Zr2Sn(110) in I4/mmm, 13.1 Å thick layer by DFT-r2SCAN -> density of states within about 0.2 eV of the Fermi energy 1.137 states/eV per atom
ScAlN2 in Pm, point defect P(N) (site 3 of 6), 1 out of 12 by optB86b-vdW -> calculated maximum gap around the Fermi energy 0.316 eV, calculated highest occupied to lowest unoccupied eigenvalue gap 0.316 eV
TaWCN in P-6m2, point defect V(W) (q = 0) (next to 6 C), 32-atom supercell, referenced to the pure elements by DFT-HSE06 (remark: doubtful: it includes the strain energy of another functional's geometry) -> formation energy 7.2 eV
Rh2PdZn3(101) in P4/mmm, 11.3 Å thick layer by DFT-HSE06 -> density of states within about 0.2 eV of the Fermi energy 0.283 states/eV per atom
Zr2RuGa8 in P4/mmm, point defect Sn(Ga) (site 2 of 3), 1 out of 32 by DFT-r2SCAN -> lattice constant a 4.180 Å, c-axis lattice parameter 10.80 Å, mean distance between the dopant and its 12 nearest neighbours 3.000 Å, relative change in volume per atom 1.192 %
Pb3ZrTi2O9 in Pm, N substituting for O (site 8 of 9), 5.56% N by DFT-r2SCAN -> total spin moment m_s of the cell 1 Bohr magnetons, maximum local spin moment 0.517 Bohr magnetons
hexagonal lanthanum oxide in P-3m1, point defect Er(La), 1 out of 18 by DSH (remark: doubtful) -> calculated maximum gap around the Fermi energy 6.542 eV [experiment: undoped La2O3 (P-3m1): band gap 6.0 eV]
SnGe2SiO8 in P2/m by DFT-r2SCAN -> lattice constant a 4.414 Å, lattice constant b 2.909 Å, c-axis lattice parameter 8.950 Å